Computed values

When the nearest metal to an H on metal at an O vacancy holding two H (charge 0) in amorphous InGaZnO4 of low density (4.75 g/cm³) is calculated with LAK on r2SCAN geometries (remark: such values missed their lab check, which had only other elements; a learned potential made the glass; some sites include a lasting rearrangement of the glass), the mean magnitude of the ¹¹⁵In quadrupolar coupling constant C_Q over 6 sites where that atom is In is 278 MHz, the min. absolute ¹¹⁵In QCC (C_Q, 6 In sites) is 93 MHz, the upper end of the range of ¹¹⁵In C_Q magnitudes at 6 indium sites is 467 MHz and the ¹¹⁵In C_Q magnitude std. dev. (1σ, 6 In sites) is 150 MHz.